Simulation summary

C-doped InAs (F-43m, 2.8×10²⁰ cm⁻³, 1.56% of As sites substituted), periodic array of neutral dopants, at the undoped r2SCAN+rVV10 lattice, no spin-orbit coupling by LAK on r²SCAN geometries (remark: the same calculation in HSE06 missed its lab check) => Burstein–Moss shift ΔEBM (undoped host, rigid bands, same hole concentration) 0.239 eV, optical effective mass of the undoped host at the same hole concentration in the rigid-band approximation 0.482 mₑ, unscreened plasmon energy of the undoped host at matched hole density in the rigid-band approximation (RBA) 0.891 eV
bare Mo(110) slab, Mo(CO)6 adsorbed on a full inhibitor layer of pyrrole (bound by pyrrole → C4H4N* + ½ H2; 4.6 per nm²), 1.54 nm² cell, gas at 10 Pa by transition-state theory on r²SCAN+rVV10 (remark: not checked against measurements; with estimated vibrations) => log10(θ) at adsorption-desorption equilibrium for the intact molecule, 250 °C, reactions ignored -7.6
Si dangling bond (backed by three N) near the interface of SiO2 on Si3N4, 2.0 Å into the amorphous Si3N4 from interface 1, total charge 0, reaction: Si-H → bare Si + H on a nearby anion by r²SCAN + transition-state theory with a kT/h prefactor (remark: one path at one site in one model; not checked against measurements) => log10 kf (kf in s⁻¹, ZPE-corrected) at 125 °C -28.1, log10 kf (kf in s⁻¹, ZPE-corrected) at 400 °C -11.1
Σ5 (310)[001] symmetric tilt grain boundary in CsCl-type NiAl by PBEsol (remark: not checked against measurements) => GB energy 1.160 J m-2